HSE06 run on LaLiSe₂ (R3̄m, rhombohedral) finished: computed least direct gap = 3.26 eV
GGA-PBE run on Lu₄NaO₄I₅ (Pm, monoclinic) finished: net moment = 0.00 μB/atom